* wolframite-type nickel molybdate [P2/c], -3% (001) biaxial strain, out-of-plane dimension fixed: DFT-HSE06 (remark: not the ground state) ⟨dNN⟩ 1.833 angstrom, minimum first-shell coordination distance d_min of Mo 1.760 angstrom, maximum first-shell Mo–neighbour separation r_max 2.103 angstrom
* AgMgAsS4 [I-4]: MACE-MPA-0 (machine-learned potential) bulk modulus B 24 GPa
* trigonal In3CuNi2 [P-3m1]: DFT-PBEsol bulk modulus B 126 GPa
* tetragonal NiAu5 [P4/mmm]: HISS volume per atom 16.3 Å³/atom
* TlHGeF6 [P1]: SevenNet-0 (machine-learned potential) modulus of rigidity (Hill average) 3.73 GPa, VRH Young's modulus 10.03 GPa, Poisson's ratio (Hill) 0.345, speed of sound (longitudinal, polycrystalline) 1.912 km/s, isotropic aggregate VS 0.931 km/s, elastic Debye temperature θD 121.5 K
* tetragonal Hf3Ba4O10 [I4/mmm], at a pressure of 4 GPa: DFT-PBEsol volume per atom 14.8 Å³/atom
* triclinic Al2W2S5O3 [P1]: PET-OMAD-S (machine-learned potential) isotropic aggregate VS 3.159 km/s, elastic Debye temperature θD 421.6 K
* tetragonal CuRhHf2 [P4/mmm]: DFT-PBEsol bulk modulus B 165 GPa